Simulation summary

1. ordered Mg0.5Hg0.5SiSb2 (I-4): PET-MAD-S 1.6 (machine-learned potential) atomic volume 30.2 Å^3/atom